DFT results

Formula  Symmetry  Theory  ΔH_f [eV atom⁻¹]
copper chromate  P-1  r2SCAN+U  -1.36
Cr5S8  C2/m  r2SCAN+rVV10  -1.00
Bi2Sb2Se3  R-3m  optB86b-vdW  -0.27
CdAlSbTe  R3m  HSE06 hybrid DFT  -0.41
La2SnTe  I41/amd  r2SCAN meta-GGA  -1.44
CdBeS2  Pna21  HSE06 hybrid DFT  -0.95
AlZr3N2  P63/mmc  r2SCAN meta-GGA  -1.44
In3Te2  R-3m  r2SCAN meta-GGA  -0.35
KPd2O3  R-3m  r2SCAN meta-GGA  -0.92
Mg3TcN4  P-1  r2SCAN meta-GGA  -0.67
Sc4Mg3Co  P4/mmm  r2SCAN meta-GGA  -0.12
NiRhTeO6  P42nm  r2SCAN meta-GGA  -1.06
Mg3SeS2  Cc  r2SCAN+rVV10  -1.57
NbNiP2  Pnma  r2SCAN meta-GGA  -0.80
CdC6O2N10H8  Fdd2  r2SCAN+rVV10  -0.16
CdSiAsP  Cc  r2SCAN meta-GGA  -0.24